Computed values

At the HISS level, an interstitial O2 molecule in a-GaZnO with Ga:Zn = 5:1 (at a site beside a void where it rests at charge 0 as a triplet O2 molecule, with O bonded to no metal, and O bonded to no metal) (remark: a learned potential made the glass; not checked against measurements, and a related check on crystals missed; one site in one model) shows a (0/2−) transition level below the conduction band of 1.42 eV and a (−/2−) double acceptor level below the conduction band of 1.38 eV.